Computed values

At the r²SCAN+D3(BJ) level, a Bi atom occupying a Te lattice site (site 2 of 4) in ZrTiPt2Te8 [P2/m] (12.5% Bi) shows a DOS near EF (about ±0.4 eV) of 0.449 states/eV per atom.
At the DFT (PBE) level, a (0 1 0) slab of TaNb2N3 [Cm] (4.4 Å film) shows a WF of 4.01 eV.
According to DFT (PBE), a (11-20) slab of ordered CdS0.5Se0.5 [P3m1] (8.6 Å film) has an electron affinity χ of 4.31 eV.
At the PBE+D3(BJ) level, the (11-20) surface of Hg2SeTe [P3m1] (8.9 Å film) (remark: doubtful: it includes the strain energy of another functional's geometry) shows a surface energy per unit area of 0.23 J m⁻².